Simulation summary

amorphous InGaZnO4 (a-InGaZnO4), In atom (bonded to 6 O; 3.67 Å from the defect) at an O vacancy (charge +2; the missing O was bonded to 3 In and 1 Zn; nearest metals In at 2.1 Å, Zn at 2.2 Å, In at 2.4 Å, In at 2.9 Å and Ga at 3.0 Å) by r2SCAN meta-GGA (remark: such values missed their lab check, which had only other elements; a learned potential made the glass) => ¹¹⁵In quadrupole coupling C_Q (eQV_zz/h) 315 MHz, quadrupole asymmetry parameter η 0.51